Computed values

YTiNbO₆ (Cm) by r²SCAN -> density 4.65 g/cc, decomposition energy ΔEd (compound minus competing phases) 31 meV/atom, cohesive energy per atom 6.97 eV atom⁻¹
FeAsTe (P21/c) by r²SCAN -> density 7.98 g/cc, decomposition energy ΔEd (compound minus competing phases) -4 meV/atom, cohesive energy per atom 3.38 eV atom⁻¹; vs expt.: density 7.98 g/cm³ (arsenopyrite type, 298 K, X-ray density)